| Crystal | Symmetry | Method | Result |
|---|---|---|---|
| monoclinic samarium magnesium iridium oxide (Sm2MgIrO6) | P2_1/c, #14 | r2SCAN | absolute value of the nuclear quadrupole coupling constant of iridium 582 MHz; highest nuclear quadrupole resonance frequency of iridium 293 MHz |
| monoclinic Y2Ir2Sn intermetallic | C2/c, #15 | r2SCAN | principal EFG component Vzz at the Ir site -21.1 ×10²¹ V/m²; asymmetry parameter η of the Ir EFG tensor 0.92; absolute value of the nuclear quadrupole coupling constant of iridium 416 MHz; highest nuclear quadrupole resonance frequency of iridium 236 MHz |
| Rb2Fe2Cl7 | C2/m | HSE06 | theoretical Eg^dir 1.25 eV |
| IrZn3 | P63/mmc | r2SCAN | principal EFG component Vzz at the Ir site -3.75 ×10²¹ V/m²; asymmetry parameter η of the Ir EFG tensor 0.00; absolute value of the nuclear quadrupole coupling constant of iridium 74.0 MHz; highest nuclear quadrupole resonance frequency of iridium 37.0 MHz |